Simulation summary

CaHfS3 (Pnma), interstitial H by DD-RSH-CAM → (+1/-1) level relative to the valence band maximum 2.22 eV, (+1/-1) level's depth below the conduction band minimum 0.35 eV
Ag2VO2(AsO4) (P-1), N on O's site, site 2i at 0.4 0.62 0.31 by HSE06 → (+1/0) level relative to the valence band maximum 0.49 eV, donor ionization energy (+1/0) 2.42 eV, acceptor ionization energy (0/-1) 1.45 eV, (0/-1) level's depth below the conduction band minimum 1.46 eV
tetragonal ZnHgTe2 (P-4m2, tetragonal), La-on-Hg substitution by HSE06 → (+1/0) level relative to the valence band maximum 0.97 eV, donor ionization energy (+1/0) 0.00 eV
wurtzite GaN (P63mc), In on Ga's site next to interstitial H by HSE06 → (+1/-1) level relative to the valence band maximum 2.83 eV, (+1/-1) level's depth below the conduction band minimum 0.37 eV
kyanite (Al2SiO5), B-on-Si substitution, 2i position, fractional coordinates 0.21, 0.7, 0.07 by r²SCAN with HSE06 band edges (remark: further charges may be stable) → acceptor ionization energy (0/-1) 2.38 eV, (0/-1) level's depth below the conduction band minimum 5.32 eV
WMoSe4 (P-6m2), W vacancy by HSE06 → (+1/0) level relative to the valence band maximum 0.11 eV, donor ionization energy (+1/0) 1.31 eV, acceptor ionization energy (0/-1) 0.61 eV, (0/-1) level's depth below the conduction band minimum 0.81 eV, (-1/-2) level relative to the valence band maximum 1.22 eV, (-1/-2) level's depth below the conduction band minimum 0.20 eV
As2O5 (P41212), As vacancy, site 4a at 0.1 0.1 0 by HSE06 → (-1/-3) level relative to the valence band maximum 2.97 eV, (-1/-3) level's depth below the conduction band minimum 0.72 eV, (-3/-5) level relative to the valence band maximum 3.63 eV, (-3/-5) level's depth below the conduction band minimum 0.05 eV
tetragonal AlInMgTe4 (I-4, tetragonal), N-on-Te substitution by DD-RSH-CAM (remark: further charges may be stable) → acceptor ionization energy (0/-1) 0.69 eV, (0/-1) level's depth below the conduction band minimum 1.83 eV
tetragonal AlInSb2 (I-42d, tetragonal), Sb-on-Al antisite defect by r²SCAN+rVV10 with HSE06 band edges → (+2/+1) level relative to the valence band maximum 0.43 eV, (+2/+1) level's depth below the conduction band minimum 0.90 eV, (+1/0) level relative to the valence band maximum 0.81 eV, donor ionization energy (+1/0) 0.52 eV
triclinic Mo4La3O16F (P-1, triclinic), Nb-on-Mo substitution, 2i position, fractional coordinates 0.31, 0.09, 0.01 by r²SCAN with HSE06 band edges (remark: further charges may be stable) → acceptor ionization energy (0/-1) 1.27 eV, (0/-1) level's depth below the conduction band minimum 3.82 eV
triclinic sodium dipotassium citrate (C6H5K2NaO7) (P-1, triclinic), missing O atom, 2i position, fractional coordinates 0.41, 0.09, 0.2 by r²SCAN+rVV10 with HSE06 band edges (remark: further charges may be stable) → (+2/+1) level relative to the valence band maximum 0.19 eV, (+2/+1) level's depth below the conduction band minimum 6.05 eV, (+1/0) level relative to the valence band maximum 0.56 eV, donor ionization energy (+1/0) 5.68 eV
KBH4 (P42/nmc), H vacancy by DD-RSH-CAM → (+1/0) level relative to the valence band maximum 5.10 eV, donor ionization energy (+1/0) 4.90 eV, acceptor ionization energy (0/-1) 7.98 eV, (0/-1) level's depth below the conduction band minimum 2.02 eV
trigonal In4Sc2O9 (P-3c1, trigonal), Sn-on-In substitution, 4d position, fractional coordinates 1/3, 2/3, 0.31 by HSE06 → (+1/0) level relative to the valence band maximum 3.99 eV, donor ionization energy (+1/0) 0.02 eV
Li4Ta3NbO12 (R3), N on O's site, site 9b at 0.05 0.34 0.61 by HSE06 → (+3/+2) level relative to the valence band maximum 1.83 eV, (+3/+2) level's depth below the conduction band minimum 3.36 eV
monoclinic Ag4K2S3 (C2/m, monoclinic), Fe-on-Ag substitution, 4i position, fractional coordinates 0.49, 0, 0.62 by HSE06 (remark: further charges may be stable) → (+2/+1) level relative to the valence band maximum 0.11 eV, (+2/+1) level's depth below the conduction band minimum 0.76 eV
TmMoO4F (C2/m), Mg on Tm's site by r²SCAN with HSE06 band edges (remark: further charges may be stable; 4f levels left out) → acceptor ionization energy (0/-1) 1.85 eV, (0/-1) level's depth below the conduction band minimum 3.36 eV